DFT results

BiCrHfO6 in P42nm
functional: r2SCAN+U
Pugh's ratio B/G: 2.10
longitudinal wave speed c_L: 6.25 km/s
shear wave velocity: 3.37 km/s
mean sound speed: 3.76 km/s
θ_Debye: 488 K
κ_min: 1.4 W/m-K

spinel MnFe2O4
functional: r2SCAN+U
Pugh's ratio B/G: 2.66
longitudinal wave speed c_L: 7.24 km/s
shear wave velocity: 3.62 km/s
mean sound speed: 4.06 km/s
θ_Debye: 543 K
κ_min: 1.6 W/m-K

CsNa2Cl3·2H2O in C2/c
functional: r²SCAN
Pugh's ratio B/G: 1.98
longitudinal wave speed c_L: 3.73 km/s
shear wave velocity: 2.05 km/s
mean sound speed: 2.28 km/s
θ_Debye: 262 K
κ_min: 0.65 W/m-K

AgGa14Al in P4/mmm
functional: r²SCAN
remark: metallic, and in good metals electrons carry most of the heat
Pugh's ratio B/G: 9.30
longitudinal wave speed c_L: 3.30 km/s
shear wave velocity: 1.01 km/s
mean sound speed: 1.15 km/s
θ_Debye: 132 K
κ_min: 0.44 W/m-K

CaMg2FeH8 in P-3m1
functional: r²SCAN
Pugh's ratio B/G: 1.16
longitudinal wave speed c_L: 7.28 km/s
shear wave velocity: 4.61 km/s
mean sound speed: 5.07 km/s
θ_Debye: 733 K
κ_min: 2.2 W/m-K

Bi4InS7 in Cm
functional: r2SCAN+rVV10
remark: metallic, and in good metals electrons carry most of the heat
Pugh's ratio B/G: 3.32
longitudinal wave speed c_L: 3.00 km/s
shear wave velocity: 1.39 km/s
mean sound speed: 1.57 km/s
θ_Debye: 160 K
κ_min: 0.38 W/m-K

C20H10Cl2N2O2 in P-1
functional: r2SCAN+rVV10
Pugh's ratio B/G: 1.98
longitudinal wave speed c_L: 4.27 km/s
shear wave velocity: 2.35 km/s
mean sound speed: 2.62 km/s
θ_Debye: 363 K
κ_min: 1.1 W/m-K

Sr2In in P-62m
functional: r²SCAN
remark: metallic, and in good metals electrons carry most of the heat
Pugh's ratio B/G: 1.78
longitudinal wave speed c_L: 3.17 km/s
shear wave velocity: 1.80 km/s
mean sound speed: 2.00 km/s
θ_Debye: 173 K
κ_min: 0.32 W/m-K

Ti2Fe12P7 in P-6
functional: r²SCAN
remark: metallic, and in good metals electrons carry most of the heat
Pugh's ratio B/G: 1.58
longitudinal wave speed c_L: 6.97 km/s
shear wave velocity: 4.08 km/s
mean sound speed: 4.53 km/s
θ_Debye: 599 K
κ_min: 1.7 W/m-K

Rh5Sb in Cmmm
functional: r²SCAN
remark: metallic, and in good metals electrons carry most of the heat
Pugh's ratio B/G: 2.41
longitudinal wave speed c_L: 5.60 km/s
shear wave velocity: 2.89 km/s
mean sound speed: 3.24 km/s
θ_Debye: 394 K
κ_min: 1.1 W/m-K

Ag2GeS3 in Imm2
functional: r²SCAN
Pugh's ratio B/G: 4.94
longitudinal wave speed c_L: 3.91 km/s
shear wave velocity: 1.56 km/s
mean sound speed: 1.77 km/s
θ_Debye: 187 K
κ_min: 0.49 W/m-K

ordered Ba0.5Sr0.5Pd in Amm2
functional: r²SCAN
remark: metallic, and in good metals electrons carry most of the heat
Pugh's ratio B/G: 2.15
longitudinal wave speed c_L: 3.11 km/s
shear wave velocity: 1.67 km/s
mean sound speed: 1.86 km/s
θ_Debye: 181 K
κ_min: 0.38 W/m-K